We ran r2SCAN on r2SCAN+rVV10 geometries on a surface O atom (bonded to 2 Zr, and to Si of the adsorbate; 0.1 Å above the adsorbate-free surface's top heavy atom) beside reacted SiH2Cl2 (split into ClH2Si (on O and Zr) and Cl (on Zr)) on pristine (-111) facet of m-ZrO2 (surface coverage 0.75 nm⁻²) (remark: other products may be lower) and found that its Bader effective charge of oxygen in the ground state is -1.52 e and its final-state partial charge on O from Bader analysis, including the charge of the core hole is -0.90 e. When the reaction W(N(CH3)2)2* → W(CH3NCH2)(N(CH3)2)* + H* on W(110) is calculated with harmonic transition-state theory on RPBE//rev-vdW-DF2, the log10 of the forward rate constant in s⁻¹ at 200 °C is 2.9, the log10 of the forward rate constant in s⁻¹ at 300 °C is 4.7, the log10 of the forward rate constant in s⁻¹ at 400 °C is 5.9 and the log10 of the reverse rate constant in s⁻¹ at 300 °C, per site at unit coverages is -1.0. We ran RPBE//rev-vdW-DF2 on atomic Si adsorbed on Mo/Si-terminated tetragonal MoSi2(110) (remark: the same calculation in rev-vdW-DF2 missed its lab check) and found that its ΔE_form (ref. SiH4(g) and H2(g)) is -0.25 eV. We ran rev-vdW-DF2 on Ge adatom on free-standing monolayer 2H-WSe2 (remark: not checked against measurements) and found that its formation energy when neutral (from diamond-structure Ge) is 2.74 eV. When a self-supporting film (orientation (111), thickness 1.45 nm) of copper in #225 (7-layer slab at 300 K, current in the [10-1] direction) is calculated with PBEsol on rescaled r2SCAN geometries (remark: not checked against measurements), the ballistic conductance per width G/W at -0.2 eV relative to the Fermi level is 21.8 G₀/nm, the ballistic conductance per width G/W at -0.1 eV relative to the Fermi level is 22.4 G₀/nm, the ballistic conductance per width G/W at +0.1 eV relative to the Fermi level is 22.9 G₀/nm and the ballistic conductance per width G/W at +0.2 eV relative to the Fermi level is 22.7 G₀/nm. We ran GGA-PBEsol on Cr at an interstitial site (Cr_i) in cubic boron arsenide (charge-neutral) (remark: from a small supercell, whose images affect the defect strongly) and found that its distance between Cr and its 4 nearest B neighbours is 2.09 angstrom, its force constant k of the Cr–B stretch (4 nearest B atoms) is 3.8 eV/Å², its distance between Cr and its 6 nearest As neighbours is 2.48 angstrom and its force constant k of the Cr–As stretch (6 nearest As atoms) is 6.2 eV/Å². We ran rev-vdW-DF2 on multilayer MoS2 (N = 4 layers) in AbA/BcB/CaC/AbA registry (sites labeled bottom to top, uppercase for anions, external vertical electric field D/ε0, upward taken as positive, frozen geometry) (remark: not checked against measurements) and found that its calculated bandgap (applied E-field = -2 V/nm) is 0.908 eV, its calculated bandgap (applied E-field = -1 V/nm) is 0.992 eV, its calculated bandgap (applied E-field = -0.4 V/nm) is 0.990 eV, its calculated bandgap (applied E-field = 0 V/nm) is 0.966 eV, its calculated bandgap (applied E-field = 0.4 V/nm) is 0.926 eV and its calculated bandgap (applied E-field = 1 V/nm) is 0.843 eV. When a Ge-vacancy complex (V_C–Ge_C) in carbon in #227 (ground-state structure at each charge state q) is calculated with DD-r2SCAN, the lowest principal elastic dipole moment at charge 0 (positive sign: defect expands the lattice) is -14.1 eV, the intermediate principal elastic dipole component, charge 0 (sign convention: positive = expansive) is 30.0 eV and the largest eigenvalue of the defect force-dipole tensor at charge 0 (positive when the defect expands the lattice) is 30.0 eV. When a single Co adatom on Rh(100) is calculated with r2SCAN+rVV10 (remark: the program warned about an electronic state), the place-exchange energy with a surface atom is 0.335 eV. When an O atom (bonded to 1 Ga and 3 Zn at 1.86 to 2.08 Å) in amorphous Ga-Zn oxide (Ga:Zn = 1:5) (defect-free, quenched sample 1) is calculated with r²SCAN (remark: such values missed their lab check; a learned potential made the glass), the ¹⁷O quadrupole coupling constant (C_Q) is -2.04 MHz and the quadrupole asymmetry parameter η is 0.81. When Gd–Ge co-doped polar o-phase Hf0.5Zr0.5O2 (Pca2_1) with Gd on 6.25% and Ge on 3.12% of cation sites, compensated by vacancies on 1.56% of O sites (0 GPa, Zr15Hf14Gd2GeO63 quasirandom supercell, single configuration) is calculated with r2SCAN+rVV10, the volume per cation is 33.91 Å^3 and the mean displacement of the anions along the polar axis from the cubic fluorite positions is 0.249 angstrom. We ran B3LYP-D4/C-PCM on the intermediate in the aqueous cleavage of the Si-O bond of Si(CH3)2-O in the ring Si(CH3)2O(SiH2O)2 (a cluster model of a low-k organosilicate) by OH⁻ (3 further explicit waters, etchant at 1 mol/L, associative path; at this point: adduct) and found that its Si-O bond distance (bond to the leaving group) is 1.849 angstrom. We ran ωB97M-V/SMD//B3LYP-D4 on the second transition state in the aqueous oxidation of the Si-Si bond of Si(OH)F-Si on an edge of a ten-atom cage cut from silicon and capped with H, as on a (100) face (a cluster model of silicon) by peracetic acid (3 further explicit waters, etchant at 1 mol/L, multistep oxidation; at this point: Si-O forms, Si-Si breaks, O-O breaks and H transfer) and found that its Si-Si Wiberg bond order (bond to the leaving group) is 0.72, its intrinsic atomic orbital partial charge on the central silicon atom is 1.25 e and its IAO partial charge of the leaving silicon atom is -0.01 e. We ran HSE06 on an O vacancy with added NH near the interface of amorphous HfO2 on amorphous InGaZn4O7 (0.2 Å into the amorphous HfO2 from interface 1) (remark: one site in one model; the passivant doesn't stay bonded at the defect) and found that its total spin magnetization in charge state +3 is 1 Bohr magnetons and its Hirshfeld spin on the main spin-bearing atom, N, q = +3 is 0.57 Bohr magnetons. We ran harmonic transition-state theory on RPBE//rev-vdW-DF2 on the reaction Ir(acac)(CO)2* → Ir(CH3C(O)CC(CH3)O)(CO)2* + H* on Ir(111) precovered with 5.6 CO per nm² (1.61 nm² cell, acac: acetylacetonate) (remark: the reactant is unbound in this method, so this means little) and found that its log10 of the forward rate constant in s⁻¹ at 200 °C is -9.1, its log10 of the forward rate constant in s⁻¹ at 300 °C is -5.4 and its log10 of the forward rate constant in s⁻¹ at 400 °C is -2.7. We ran ωB97M-V//ωB97X-D3(BJ) on the gas-phase dissociative ionization e⁻ + Sc(SH)2 → Sc(SH)⁺ + SH + 2 e⁻ (remark: not checked against measurements) and found that its 0 K thermochemical limit for the reaction is 10.06 eV.